Relaxed structures from a DFT study of Ta substituting for Si at the coincidence interface of Si-terminated CoSi2(111) with Ta-terminated WC-type TaN(0001)

They can include metastable forms and reference structures, such as a clean host or a free molecule. Learned potentials proposed many of the starting structures, and made any amorphous part.

A periodic cell (Co35N36Si69Ta49), relaxed in r2SCAN with the first 45 atoms held:
189
Lattice="9.3964 3.255 0 -7.5171 6.51 0 -0.1639 0.9145 26.5371" pbc="T T T"
Si 1.687 0.742 0.128
Si -0.131 4.011 0.103
Si 3.576 4.045 0.129
Si 7.318 3.988 0.099
Si -3.946 4.058 0.101
Si -2.024 7.272 0.135
Si 1.707 7.274 0.096
N 1.868 2.199 21.622
N -0.972 2.737 21.575
N 6.531 3.838 21.599
N 3.727 4.382 21.619
N 0.939 4.903 21.608
N -1.88 5.462 21.583
N -4.708 6.033 21.604
N 5.61 6.568 21.572
N -2.832 8.194 21.626
N 2.803 7.103 21.67
N -0.011 7.632 21.677
N 1.852 9.805 21.669
Ta 0.573 3.221 23.025
Ta 5.259 4.99 23.018
Ta -3.072 6.56 23.031
Ta -2.212 3.837 23.082
Ta 8.086 4.396 23.073
Ta 2.438 5.461 23.113
Ta -0.325 5.97 23.085
Ta -5.94 7.055 23.11
Ta 4.397 7.661 23.074
Ta -1.253 8.77 23.114
Ta 3.425 2.756 23.169
Ta 1.547 8.18 23.328
Si 5.187 3.729 25.204
Si 1.699 3.808 25.207
Si 3.328 7.011 25.234
Si -0.369 7.232 25.238
Si -4.138 7.261 25.209
Si 1.672 10.322 25.232
Si -2.219 3.852 25.54
Co -0.35 2.758 25.626
Co -2.204 6.015 25.647
Co 5.301 6.028 25.629
Co -5.937 5.936 25.697
Co 1.456 6.027 25.702
Co -0.284 9.345 25.703
Co 3.421 2.764 26.134
Si -0.168 1.885 1.576
Si -5.797 5.139 1.585
Si -2.026 5.152 1.579
Si 1.71 5.154 1.591
Si 5.469 5.157 1.573
Si -0.155 8.412 1.589
Si 3.605 1.907 1.794
Co -3.905 4.073 2.343
Co 7.348 4.081 2.346
Co 1.687 0.796 2.378
Co -0.161 4.067 2.354
Co 3.6 4.107 2.388
Co -2.001 7.312 2.393
Co 1.721 7.331 2.355
Si -3.91 6.242 3.149
Si 3.609 6.274 3.139
Si -2.035 2.997 3.161
Si 1.712 2.996 3.165
Si 5.492 3.005 3.184
Si -0.132 6.236 3.178
Si 1.69 9.5 3.174
Si 1.718 0.87 4.682
Si -3.888 4.124 4.657
Si -0.148 4.14 4.673
Si 3.614 4.11 4.692
Si 7.36 4.141 4.66
Si -2.01 7.396 4.698
Si 1.722 7.393 4.672
Co -3.888 6.311 5.436
Co 3.622 6.292 5.413
Co -2.014 3.05 5.465
Co 1.715 3.036 5.457
Co 5.516 3.058 5.497
Co -0.144 6.32 5.486
Co 1.694 9.584 5.475
Si -5.785 5.22 6.089
Si 3.618 1.979 6.202
Si -2.017 5.23 6.237
Si 1.746 5.221 6.183
Si 5.501 5.228 6.249
Si -0.149 1.988 6.297
Si -0.149 8.487 6.301
Si -2.019 3.079 7.71
Si 1.724 3.105 7.734
Si 3.678 6.337 7.688
Si -3.807 6.405 7.725
Si 5.546 3.121 7.8
Si -0.167 6.356 7.776
Si 1.703 9.663 7.756
Co -5.737 5.312 8.33
Co 3.656 2.082 8.502
Co -1.996 5.246 8.543
Co 1.791 5.269 8.479
Co 5.524 5.31 8.606
Co -0.157 2.061 8.694
Co -0.117 8.533 8.72
Si 1.838 7.431 8.983
Si 1.767 0.95 9.06
Si 3.608 4.239 9.325
Si -3.997 4.318 9.262
Si -0.007 4.308 9.339
Si 7.368 4.192 9.377
Si -2.084 7.404 9.418
Ta -1.986 3.321 10.486
Si 3.522 8.647 10.586
Si 3.45 2.108 10.738
Si 1.635 5.463 10.779
Si 5.209 5.369 10.891
Si -0.513 8.775 10.922
Co 1.505 7.758 11.111
Co 1.411 1.101 11.241
Co -4.125 4.283 11.686
Co 7.07 4.335 11.902
Co 3.416 4.465 11.856
Co -2.337 7.626 11.885
Co -0.082 4.511 12.036
Si 1.772 3.111 12.243
Si -2.159 5.398 12.174
Si -4.429 6.536 12.204
Si 3.231 6.735 12.219
Si -0.105 6.824 12.209
Si 1.631 9.66 12.219
Si -0.403 2.259 12.255
Si 5.174 3.262 12.255
Ta 3.443 2.732 14.297
Ta -2.233 3.78 14.266
Ta 5.299 4.927 14.281
Ta 2.45 5.38 14.325
Ta -5.994 7.099 14.29
Ta 4.397 7.643 14.346
Ta 1.556 8.069 14.291
Ta -1.233 8.652 14.324
Ta 8.106 4.314 14.397
Ta -3.142 6.532 14.414
Ta 0.553 3.249 14.471
Ta -0.369 5.899 14.461
N 1.869 2.182 15.819
N -0.991 2.702 15.848
N 6.526 3.805 15.803
N 3.73 4.352 15.78
N -4.736 6.007 15.813
N 5.608 6.532 15.8
N 2.804 7.045 15.784
N -0.011 7.592 15.828
N -2.816 8.157 15.816
N 1.862 9.753 15.803
N 0.913 4.889 15.884
N -1.932 5.412 15.854
Ta 5.296 4.899 17.239
Ta 3.426 2.73 17.253
Ta 0.602 3.266 17.293
Ta -2.228 3.808 17.26
Ta 8.114 4.345 17.272
Ta 2.485 5.444 17.266
Ta -0.337 5.983 17.297
Ta -3.16 6.53 17.277
Ta -5.976 7.067 17.26
Ta 4.356 7.614 17.255
Ta 1.547 8.15 17.266
Ta -1.273 8.695 17.263
N 1.864 2.188 18.72
N -0.971 2.728 18.718
N 6.549 3.817 18.711
N 3.734 4.363 18.71
N 0.924 4.908 18.73
N -1.902 5.447 18.722
N -4.726 5.994 18.716
N 5.608 6.536 18.703
N 2.793 7.08 18.727
N -0.015 7.623 18.735
N -2.84 8.171 18.718
N 1.856 9.779 18.728
Ta 3.425 2.746 20.183
Ta 0.609 3.282 20.167
Ta -2.216 3.829 20.157
Ta 8.116 4.362 20.174
Ta 5.297 4.914 20.151
Ta 2.488 5.461 20.185
Ta -0.324 6 20.186
Ta -3.152 6.548 20.164
Ta -5.975 7.084 20.184
Ta 4.358 7.636 20.171
Ta 1.546 8.17 20.228
Ta -1.272 8.711 20.186

A periodic cell (Co35N36Si69Ta49), relaxed in r2SCAN with the first 45 atoms held:
189
Lattice="9.3964 3.255 0 -7.5171 6.51 0 -0.1639 0.9145 26.5371" pbc="T T T"
Si 1.687 0.742 0.128
Si -0.131 4.011 0.103
Si 3.576 4.045 0.129
Si 7.318 3.988 0.099
Si -3.946 4.058 0.101
Si -2.024 7.272 0.135
Si 1.707 7.274 0.096
N 1.868 2.199 21.622
N -0.972 2.737 21.575
N 6.531 3.838 21.599
N 3.727 4.382 21.619
N 0.939 4.903 21.608
N -1.88 5.462 21.583
N -4.708 6.033 21.604
N 5.61 6.568 21.572
N -2.832 8.194 21.626
N 2.803 7.103 21.67
N -0.011 7.632 21.677
N 1.852 9.805 21.669
Ta 0.573 3.221 23.025
Ta 5.259 4.99 23.018
Ta -3.072 6.56 23.031
Ta -2.212 3.837 23.082
Ta 8.086 4.396 23.073
Ta 2.438 5.461 23.113
Ta -0.325 5.97 23.085
Ta -5.94 7.055 23.11
Ta 4.397 7.661 23.074
Ta -1.253 8.77 23.114
Ta 3.425 2.756 23.169
Ta 1.547 8.18 23.328
Si 5.187 3.729 25.204
Si 1.699 3.808 25.207
Si 3.328 7.011 25.234
Si -0.369 7.232 25.238
Si -4.138 7.261 25.209
Si 1.672 10.322 25.232
Si -2.219 3.852 25.54
Co -0.35 2.758 25.626
Co -2.204 6.015 25.647
Co 5.301 6.028 25.629
Co -5.937 5.936 25.697
Co 1.456 6.027 25.702
Co -0.284 9.345 25.703
Co 3.421 2.764 26.134
Si -0.177 1.861 1.573
Si -5.811 5.117 1.583
Si -2.042 5.129 1.581
Si 1.697 5.129 1.585
Si 5.458 5.139 1.572
Si -0.166 8.39 1.587
Si 3.587 1.878 1.79
Co -3.924 4.049 2.344
Co -0.176 4.036 2.346
Co 7.338 4.058 2.344
Co 1.705 7.3 2.347
Co 1.675 0.768 2.375
Co 3.584 4.086 2.379
Co -2.016 7.285 2.385
Si 3.589 6.247 3.146
Si -2.055 2.97 3.16
Si 1.697 2.965 3.15
Si 5.472 2.977 3.151
Si -3.927 6.212 3.159
Si -0.151 6.199 3.158
Si 1.679 9.465 3.153
Si 1.704 0.814 4.679
Si -3.929 4.077 4.661
Si -0.181 4.074 4.665
Si 3.579 4.076 4.68
Si 7.339 4.094 4.665
Si -2.052 7.335 4.688
Si 1.694 7.329 4.664
Co 1.698 2.986 5.434
Co 5.466 3.005 5.438
Co 3.583 6.248 5.427
Co 1.692 9.509 5.437
Co -2.058 3.013 5.467
Co -3.921 6.249 5.451
Co -0.184 6.243 5.453
Si -0.182 1.916 6.208
Si 3.586 1.919 6.207
Si 1.703 5.161 6.195
Si 5.463 5.177 6.226
Si -0.181 8.426 6.202
Si 3.58 8.421 6.154
Si -2.052 5.173 6.273
Si 1.696 3.015 7.72
Si 5.461 3.056 7.72
Si 3.581 6.241 7.709
Si -3.884 6.301 7.734
Si -0.194 6.263 7.743
Si 1.692 9.544 7.72
Si -2.086 3.05 7.758
Co 3.638 8.419 8.432
Co -0.213 1.973 8.534
Co 3.612 1.986 8.52
Co 1.699 5.161 8.498
Co -0.212 8.458 8.508
Co 5.44 5.203 8.562
Co -2.047 5.212 8.666
Si -5.801 7.353 9.095
Si 1.713 7.355 9.085
Si 3.558 4.133 9.346
Si 7.319 4.122 9.29
Si -3.897 4.098 9.362
Si -0.163 4.141 9.376
Si -2.081 7.389 9.36
Si 3.683 8.429 10.677
Si -0.296 8.527 10.748
Si -0.2 1.981 10.771
Si 3.536 1.986 10.773
Si 5.401 5.222 10.829
Si 1.693 5.282 10.756
Ta -2.035 5.251 11.146
Co -5.881 7.35 11.299
Co 1.725 7.56 11.271
Co 7.248 4.061 11.688
Co 3.472 4.24 11.821
Co -3.905 3.987 11.932
Co -2.19 7.478 11.914
Co -0.022 4.269 11.955
Si 5.3 3.134 12.187
Si 3.43 6.472 12.22
Si 0.034 6.664 12.203
Si 1.744 9.619 12.237
Si -1.898 2.84 12.275
Si 1.734 2.843 12.257
Si -4.273 6.289 12.293
Ta 5.318 4.944 14.177
Ta 3.463 2.751 14.289
Ta 8.114 4.354 14.337
Ta 2.456 5.393 14.337
Ta -5.962 7.102 14.273
Ta 1.556 8.079 14.308
Ta -1.211 8.678 14.343
Ta 0.548 3.272 14.438
Ta -2.225 3.892 14.431
Ta -3.09 6.549 14.44
Ta 4.379 7.646 14.381
Ta -0.376 5.933 14.456
N 1.874 2.202 15.799
N 6.551 3.83 15.776
N 3.746 4.365 15.757
N -4.716 6.014 15.824
N 5.601 6.546 15.816
N 2.804 7.054 15.808
N -0.001 7.611 15.848
N -2.809 8.18 15.834
N 1.864 9.777 15.78
N -0.986 2.728 15.857
N 0.915 4.89 15.882
N -1.91 5.46 15.921
Ta 3.433 2.744 17.249
Ta 5.303 4.912 17.227
Ta 0.609 3.275 17.287
Ta -2.221 3.821 17.293
Ta 8.123 4.362 17.258
Ta 2.49 5.452 17.266
Ta -0.325 5.999 17.31
Ta -3.156 6.551 17.296
Ta -5.971 7.082 17.252
Ta 4.357 7.626 17.268
Ta 1.552 8.166 17.269
Ta -1.265 8.716 17.267
N 1.868 2.197 18.718
N -0.963 2.734 18.723
N 6.554 3.831 18.706
N 3.74 4.372 18.708
N 0.93 4.915 18.732
N -1.895 5.46 18.736
N -4.725 6.005 18.721
N 5.609 6.541 18.71
N 2.796 7.088 18.733
N -0.01 7.636 18.741
N -2.836 8.184 18.725
N 1.86 9.792 18.725
Ta 5.3 4.918 20.15
Ta 3.427 2.751 20.183
Ta 0.612 3.286 20.166
Ta -2.213 3.833 20.164
Ta 8.119 4.367 20.172
Ta 2.49 5.465 20.186
Ta -0.321 6.006 20.191
Ta -3.15 6.554 20.17
Ta -5.974 7.089 20.183
Ta 4.359 7.641 20.175
Ta 1.548 8.176 20.229
Ta -1.27 8.717 20.187

A periodic cell (Co35N36Si69Ta49), relaxed in r2SCAN with the first 45 atoms held:
189
Lattice="9.3964 3.255 0 -7.5171 6.51 0 -0.1639 0.9145 26.5371" pbc="T T T"
Si 1.687 0.742 0.128
Si -0.131 4.011 0.103
Si 3.576 4.045 0.129
Si 7.318 3.988 0.099
Si -3.946 4.058 0.101
Si -2.024 7.272 0.135
Si 1.707 7.274 0.096
N 1.868 2.199 21.622
N -0.972 2.737 21.575
N 6.531 3.838 21.599
N 3.727 4.382 21.619
N 0.939 4.903 21.608
N -1.88 5.462 21.583
N -4.708 6.033 21.604
N 5.61 6.568 21.572
N -2.832 8.194 21.626
N 2.803 7.103 21.67
N -0.011 7.632 21.677
N 1.852 9.805 21.669
Ta 0.573 3.221 23.025
Ta 5.259 4.99 23.018
Ta -3.072 6.56 23.031
Ta -2.212 3.837 23.082
Ta 8.086 4.396 23.073
Ta 2.438 5.461 23.113
Ta -0.325 5.97 23.085
Ta -5.94 7.055 23.11
Ta 4.397 7.661 23.074
Ta -1.253 8.77 23.114
Ta 3.425 2.756 23.169
Ta 1.547 8.18 23.328
Si 5.187 3.729 25.204
Si 1.699 3.808 25.207
Si 3.328 7.011 25.234
Si -0.369 7.232 25.238
Si -4.138 7.261 25.209
Si 1.672 10.322 25.232
Si -2.219 3.852 25.54
Co -0.35 2.758 25.626
Co -2.204 6.015 25.647
Co 5.301 6.028 25.629
Co -5.937 5.936 25.697
Co 1.456 6.027 25.702
Co -0.284 9.345 25.703
Co 3.421 2.764 26.134
Si -0.167 1.785 1.571
Si 1.713 5.048 1.586
Si -2.026 5.052 1.576
Si 5.476 5.058 1.574
Si -0.15 8.307 1.59
Si 3.597 8.299 1.582
Si 3.601 1.769 1.791
Co -0.157 3.945 2.341
Co -3.909 3.959 2.338
Co 7.355 3.959 2.343
Co 1.679 0.676 2.38
Co 3.607 3.984 2.378
Co -1.997 7.19 2.389
Co 1.725 7.204 2.35
Si -2.035 2.862 3.134
Si 3.614 6.14 3.14
Si 1.719 2.858 3.153
Si 5.497 2.861 3.167
Si -3.913 6.104 3.151
Si -0.129 6.093 3.159
Si 1.696 9.351 3.163
Si -3.897 3.886 4.652
Si -0.139 3.876 4.656
Si 3.634 3.865 4.689
Si 7.374 3.875 4.66
Si -5.792 7.119 4.681
Si -2.007 7.122 4.692
Si 1.743 7.128 4.669
Co -2.027 2.787 5.42
Co 1.748 2.776 5.437
Co -3.9 6.046 5.434
Co 3.634 6.036 5.427
Co 5.523 2.771 5.465
Co -0.125 6.032 5.452
Co 1.721 9.278 5.46
Si -0.143 1.697 6.156
Si 3.631 1.691 6.212
Si -2.016 4.947 6.194
Si 1.76 4.943 6.192
Si 5.509 4.936 6.222
Si 3.625 8.194 6.202
Si -0.133 8.177 6.275
Si -2.033 2.725 7.708
Si 1.769 2.703 7.718
Si 3.669 5.948 7.717
Si -3.882 5.971 7.72
Si -0.121 5.975 7.74
Si 1.75 9.157 7.743
Si 5.552 2.71 7.752
Co -0.181 1.579 8.442
Co 3.684 1.626 8.53
Co -2.029 4.884 8.502
Co 1.794 4.889 8.488
Co 3.666 8.075 8.518
Co 5.531 4.871 8.559
Co -0.115 8.089 8.661
Si -0.126 3.783 9.085
Si -5.771 7.037 9.098
Si -3.845 3.771 9.344
Si 3.657 3.776 9.296
Si 1.794 7.025 9.349
Si 7.359 3.732 9.359
Si -1.992 6.996 9.375
Si -0.189 1.465 10.686
Si 1.869 4.866 10.727
Si -1.928 4.783 10.765
Si 5.555 4.841 10.827
Si -3.865 8.068 10.769
Si 3.704 8.065 10.773
Ta -0.094 8.016 11.133
Co 0.022 3.603 11.269
Co -5.756 7.014 11.305
Co 3.609 3.808 11.716
Co -3.715 3.716 11.816
Co 7.253 3.739 11.933
Co 1.922 7.016 11.863
Co -1.947 6.768 11.971
Si 1.779 2.531 12.229
Si -1.746 2.651 12.224
Si 0.12 5.528 12.198
Si 3.797 5.956 12.185
Si 5.268 2.6 12.262
Si -4.067 5.922 12.257
Si 1.916 9.393 12.298
Ta 5.321 4.942 14.169
Ta 3.418 2.824 14.332
Ta 0.515 3.389 14.302
Ta 2.425 5.483 14.322
Ta -5.955 7.14 14.274
Ta 4.353 7.663 14.284
Ta -2.263 3.941 14.357
Ta 8.131 4.407 14.376
Ta 1.522 8.173 14.429
Ta -1.215 8.738 14.427
Ta -0.386 6.123 14.475
Ta -3.134 6.653 14.455
N 1.84 2.26 15.775
N -0.992 2.802 15.807
N 6.564 3.889 15.811
N 3.738 4.426 15.769
N 0.896 4.958 15.841
N -4.731 6.039 15.803
N 5.598 6.587 15.76
N 2.786 7.106 15.826
N 1.866 9.835 15.821
N -1.922 5.52 15.896
N -0.012 7.685 15.925
N -2.84 8.251 15.863
Ta 5.297 4.957 17.224
Ta 4.353 7.662 17.247
Ta 3.414 2.791 17.257
Ta 0.598 3.324 17.251
Ta -2.225 3.869 17.263
Ta 8.12 4.416 17.265
Ta 2.483 5.492 17.26
Ta -0.339 6.037 17.314
Ta -3.167 6.588 17.294
Ta -5.979 7.125 17.251
Ta 1.55 8.21 17.308
Ta -1.279 8.763 17.302
N 1.857 2.23 18.711
N -0.967 2.772 18.711
N 6.55 3.868 18.714
N 3.732 4.404 18.708
N 0.923 4.94 18.723
N -1.903 5.484 18.732
N -4.731 6.03 18.715
N 5.606 6.573 18.7
N 2.797 7.114 18.735
N -2.846 8.211 18.734
N 1.858 9.827 18.735
N -0.016 7.662 18.758
Ta 5.296 4.936 20.149
Ta 3.422 2.767 20.184
Ta 0.608 3.303 20.158
Ta -2.216 3.849 20.156
Ta 8.116 4.385 20.173
Ta 2.487 5.48 20.184
Ta -0.324 6.019 20.192
Ta -3.154 6.568 20.17
Ta -5.976 7.106 20.182
Ta 4.359 7.655 20.171
Ta 1.547 8.191 20.238
Ta -1.274 8.732 20.196

A periodic cell (Co35N36Si69Ta49), relaxed in r2SCAN with the first 45 atoms held:
189
Lattice="9.3964 3.255 0 -7.5171 6.51 0 -0.1639 0.9145 26.5371" pbc="T T T"
Si 1.687 0.742 0.128
Si -0.131 4.011 0.103
Si 3.576 4.045 0.129
Si 7.318 3.988 0.099
Si -3.946 4.058 0.101
Si -2.024 7.272 0.135
Si 1.707 7.274 0.096
N 1.868 2.199 21.622
N -0.972 2.737 21.575
N 6.531 3.838 21.599
N 3.727 4.382 21.619
N 0.939 4.903 21.608
N -1.88 5.462 21.583
N -4.708 6.033 21.604
N 5.61 6.568 21.572
N -2.832 8.194 21.626
N 2.803 7.103 21.67
N -0.011 7.632 21.677
N 1.852 9.805 21.669
Ta 0.573 3.221 23.025
Ta 5.259 4.99 23.018
Ta -3.072 6.56 23.031
Ta -2.212 3.837 23.082
Ta 8.086 4.396 23.073
Ta 2.438 5.461 23.113
Ta -0.325 5.97 23.085
Ta -5.94 7.055 23.11
Ta 4.397 7.661 23.074
Ta -1.253 8.77 23.114
Ta 3.425 2.756 23.169
Ta 1.547 8.18 23.328
Si 5.187 3.729 25.204
Si 1.699 3.808 25.207
Si 3.328 7.011 25.234
Si -0.369 7.232 25.238
Si -4.138 7.261 25.209
Si 1.672 10.322 25.232
Si -2.219 3.852 25.54
Co -0.35 2.758 25.626
Co -2.204 6.015 25.647
Co 5.301 6.028 25.629
Co -5.937 5.936 25.697
Co 1.456 6.027 25.702
Co -0.284 9.345 25.703
Co 3.421 2.764 26.134
Si -0.159 1.756 1.574
Si -2.016 5.021 1.582
Si 1.723 5.023 1.589
Si 5.484 5.033 1.575
Si -0.138 8.279 1.586
Si 3.603 8.273 1.585
Si 3.619 1.73 1.795
Co -3.911 3.929 2.345
Co -0.141 3.909 2.349
Co 7.364 3.925 2.345
Co 3.621 3.952 2.374
Co -5.823 7.157 2.384
Co -1.976 7.152 2.397
Co 1.738 7.172 2.363
Si -2.03 2.83 3.125
Si 1.742 2.824 3.17
Si 5.508 2.822 3.167
Si -3.895 6.068 3.162
Si -0.11 6.05 3.184
Si 3.624 6.093 3.177
Si 1.711 9.318 3.16
Si -3.894 3.824 4.663
Si -0.104 3.812 4.662
Si 3.66 3.814 4.681
Si 7.388 3.803 4.659
Si -1.968 7.047 4.699
Si -5.756 7.07 4.683
Si 1.77 7.06 4.683
Co -2.017 2.721 5.401
Co 1.81 2.727 5.467
Co 5.526 2.7 5.464
Co -3.87 5.994 5.452
Co -0.079 5.95 5.489
Co 3.643 5.953 5.494
Co 1.755 9.217 5.458
Si -0.115 1.651 6.078
Si -1.989 4.869 6.177
Si 5.526 4.862 6.238
Si -0.109 8.109 6.241
Si 3.658 8.129 6.195
Si 3.669 1.605 6.291
Si 1.787 4.861 6.294
Si -2.009 2.561 7.682
Si 1.853 2.607 7.745
Si 5.539 2.623 7.707
Si -3.83 5.874 7.731
Si 1.79 8.992 7.746
Si 3.667 5.807 7.8
Si -0.071 5.875 7.778
Co -0.073 1.445 8.317
Co -1.994 4.713 8.472
Co -0.128 8.007 8.544
Co 3.713 7.952 8.497
Co 5.566 4.726 8.594
Co 1.793 4.733 8.703
Co -3.787 8.012 8.683
Si -0.142 3.592 8.985
Si -5.716 6.904 9.057
Si 7.576 3.689 9.246
Si -3.792 3.653 9.326
Si 3.686 3.677 9.372
Si -1.923 6.733 9.352
Si 1.79 6.984 9.416
Ta 5.707 2.417 10.496
Si 0.053 1.475 10.58
Si 3.814 8.064 10.737
Si -1.763 4.701 10.776
Si 2.171 4.899 10.918
Si 5.755 4.919 10.874
Co 0.28 3.655 11.121
Co -5.445 7.06 11.249
Co 7.604 3.758 11.651
Co -3.518 3.644 11.847
Co 3.929 3.796 11.916
Co 2.098 7.046 11.88
Co -1.732 6.671 12.003
Si 1.87 2.587 12.215
Si -1.463 2.659 12.218
Si 0.285 5.525 12.204
Si -3.884 5.736 12.242
Si 0.077 8.01 12.175
Si 2.17 9.4 12.209
Si 3.955 5.974 12.253
Si -3.523 8.041 12.254
Ta 0.512 3.397 14.285
Ta -2.263 3.958 14.333
Ta 8.125 4.395 14.333
Ta 5.321 4.974 14.278
Ta 2.419 5.517 14.316
Ta -5.942 7.165 14.289
Ta 4.349 7.689 14.296
Ta -1.303 8.815 14.271
Ta 3.385 2.856 14.403
Ta 1.54 8.225 14.419
Ta -0.407 6.143 14.464
Ta -3.15 6.673 14.469
N 1.823 2.274 15.801
N -0.997 2.809 15.777
N 6.553 3.894 15.8
N 3.734 4.466 15.803
N 0.887 4.98 15.822
N -4.739 6.057 15.818
N 5.601 6.61 15.781
N 2.777 7.125 15.818
N 1.873 9.86 15.813
N -1.92 5.528 15.886
N -0.038 7.732 15.86
N -2.858 8.273 15.853
Ta 0.588 3.34 17.247
Ta 5.293 4.973 17.238
Ta 3.407 2.809 17.274
Ta -2.227 3.881 17.258
Ta 8.114 4.426 17.252
Ta 2.471 5.512 17.261
Ta -0.346 6.058 17.298
Ta -3.168 6.602 17.295
Ta -5.986 7.139 17.259
Ta 4.349 7.679 17.252
Ta 1.538 8.227 17.294
Ta -1.284 8.778 17.271
N 1.849 2.241 18.715
N -0.971 2.78 18.704
N 6.549 3.873 18.707
N 3.726 4.418 18.715
N 0.915 4.953 18.718
N -1.905 5.495 18.727
N -4.733 6.04 18.716
N 5.604 6.585 18.702
N 2.79 7.127 18.73
N -0.023 7.674 18.744
N -2.846 8.222 18.729
N 1.852 9.836 18.732
Ta 3.419 2.772 20.187
Ta 0.604 3.309 20.157
Ta -2.217 3.854 20.154
Ta 8.114 4.39 20.169
Ta 5.295 4.941 20.151
Ta 2.483 5.487 20.185
Ta -0.327 6.026 20.187
Ta -3.155 6.574 20.169
Ta -5.979 7.11 20.184
Ta 4.356 7.661 20.172
Ta 1.543 8.196 20.233
Ta -1.276 8.738 20.189

A periodic cell (Co35N36Si69Ta49), relaxed in r2SCAN with the first 45 atoms held:
189
Lattice="9.3964 3.255 0 -7.5171 6.51 0 -0.1639 0.9145 26.5371" pbc="T T T"
Si 1.687 0.742 0.128
Si -0.131 4.011 0.103
Si 3.576 4.045 0.129
Si 7.318 3.988 0.099
Si -3.946 4.058 0.101
Si -2.024 7.272 0.135
Si 1.707 7.274 0.096
N 1.868 2.199 21.622
N -0.972 2.737 21.575
N 6.531 3.838 21.599
N 3.727 4.382 21.619
N 0.939 4.903 21.608
N -1.88 5.462 21.583
N -4.708 6.033 21.604
N 5.61 6.568 21.572
N -2.832 8.194 21.626
N 2.803 7.103 21.67
N -0.011 7.632 21.677
N 1.852 9.805 21.669
Ta 0.573 3.221 23.025
Ta 5.259 4.99 23.018
Ta -3.072 6.56 23.031
Ta -2.212 3.837 23.082
Ta 8.086 4.396 23.073
Ta 2.438 5.461 23.113
Ta -0.325 5.97 23.085
Ta -5.94 7.055 23.11
Ta 4.397 7.661 23.074
Ta -1.253 8.77 23.114
Ta 3.425 2.756 23.169
Ta 1.547 8.18 23.328
Si 5.187 3.729 25.204
Si 1.699 3.808 25.207
Si 3.328 7.011 25.234
Si -0.369 7.232 25.238
Si -4.138 7.261 25.209
Si 1.672 10.322 25.232
Si -2.219 3.852 25.54
Co -0.35 2.758 25.626
Co -2.204 6.015 25.647
Co 5.301 6.028 25.629
Co -5.937 5.936 25.697
Co 1.456 6.027 25.702
Co -0.284 9.345 25.703
Co 3.421 2.764 26.134
Si -0.146 1.885 1.577
Si -5.775 5.147 1.589
Si -2.007 5.147 1.578
Si 1.729 5.162 1.588
Si 5.491 5.165 1.578
Si -0.138 8.415 1.587
Si 3.631 1.922 1.793
Co -0.133 4.06 2.349
Co 7.375 4.082 2.348
Co 1.72 0.807 2.38
Co -3.883 4.081 2.354
Co 3.617 4.13 2.392
Co -1.982 7.309 2.383
Co 1.742 7.342 2.354
Si 5.511 3.008 3.144
Si -0.107 6.231 3.14
Si -2.007 3.002 3.171
Si 1.744 3.004 3.184
Si -3.885 6.251 3.174
Si 3.631 6.294 3.172
Si 1.727 9.512 3.174
Si 1.789 0.89 4.686
Si -3.844 4.143 4.673
Si -0.093 4.118 4.667
Si 3.639 4.169 4.697
Si 7.428 4.151 4.668
Si -1.986 7.389 4.681
Si 1.782 7.412 4.672
Co 5.524 3.071 5.42
Co -0.091 6.291 5.419
Co 1.783 3.046 5.495
Co -1.958 3.068 5.479
Co -3.859 6.32 5.476
Co 3.661 6.365 5.468
Co 1.808 9.603 5.48
Si -0.1 8.483 6.1
Si -1.964 5.247 6.238
Si 1.793 5.237 6.204
Si 5.539 5.246 6.18
Si -0.085 2.011 6.299
Si 3.666 2 6.264
Si -5.723 5.268 6.303
Si 5.525 3.119 7.695
Si -0.064 6.32 7.708
Si -3.847 6.413 7.713
Si 3.7 6.422 7.742
Si 1.818 3.102 7.803
Si -1.921 3.182 7.769
Si 1.872 9.671 7.762
Co -0.054 8.537 8.347
Co -1.965 5.337 8.546
Co 1.856 5.279 8.501
Co 5.547 5.312 8.482
Co 3.731 2.043 8.626
Co -0.078 2.079 8.726
Co -5.678 5.345 8.698
Si 7.396 4.18 8.978
Si 1.812 7.475 9.066
Si -3.794 4.123 9.289
Si 3.747 4.249 9.325
Si -1.76 7.536 9.308
Si 1.812 1.025 9.39
Si -0.059 4.363 9.41
Ta -3.656 6.333 10.458
Si 0.081 8.723 10.604
Si 1.998 5.521 10.738
Si 5.771 5.455 10.792
Si 3.952 2.348 10.926
Si 0.327 2.379 10.919
Co 7.819 4.425 11.108
Co 2.147 7.837 11.227
Co 3.995 4.416 11.841
Co -1.724 7.769 11.796
Co 2.104 1.312 11.861
Co 0.231 4.561 11.879
Co -3.596 4.133 12.14
Si -1.569 3.032 12.225
Si 6.071 3.468 12.222
Si -1.801 5.51 12.162
Si 3.703 6.528 12.239
Si 0.419 6.887 12.181
Si 1.886 9.888 12.216
Si 2.083 3.483 12.251
Si -5.372 5.604 12.251
Ta 3.438 2.679 14.297
Ta 0.533 3.228 14.332
Ta 8.046 4.339 14.283
Ta 5.26 4.922 14.296
Ta 2.457 5.377 14.29
Ta -3.184 6.519 14.255
Ta 1.565 8.11 14.303
Ta -0.365 5.955 14.393
Ta -6.002 7.056 14.383
Ta -1.279 8.626 14.379
Ta -2.274 3.846 14.455
Ta 4.346 7.618 14.481
N 1.851 2.192 15.801
N -0.994 2.708 15.824
N 6.521 3.803 15.782
N 3.724 4.346 15.776
N 0.89 4.861 15.812
N -1.933 5.463 15.849
N -4.741 5.999 15.845
N 2.768 7.036 15.826
N -0.007 7.595 15.824
N -2.845 8.135 15.811
N 1.823 9.767 15.8
N 5.6 6.517 15.873
Ta 3.412 2.727 17.246
Ta 0.591 3.264 17.257
Ta -2.228 3.812 17.286
Ta 8.104 4.348 17.252
Ta 5.288 4.892 17.255
Ta 2.468 5.433 17.253
Ta -0.344 5.983 17.276
Ta -3.167 6.535 17.263
Ta -5.992 7.073 17.271
Ta 4.345 7.611 17.296
Ta 1.529 8.149 17.273
Ta -1.284 8.695 17.265
N 1.853 2.192 18.715
N -0.97 2.727 18.712
N 6.546 3.817 18.71
N 3.723 4.359 18.709
N 0.915 4.903 18.712
N -1.905 5.454 18.72
N -4.73 5.998 18.722
N 5.603 6.532 18.722
N 2.78 7.075 18.733
N -0.023 7.62 18.734
N -2.848 8.168 18.715
N 1.844 9.782 18.727
Ta 3.42 2.745 20.181
Ta 0.606 3.282 20.159
Ta -2.217 3.829 20.161
Ta 8.113 4.362 20.171
Ta 5.293 4.911 20.155
Ta 2.482 5.458 20.183
Ta -0.327 6 20.18
Ta -3.155 6.549 20.163
Ta -5.98 7.085 20.186
Ta 4.353 7.636 20.181
Ta 1.54 8.169 20.23
Ta -1.276 8.71 20.185
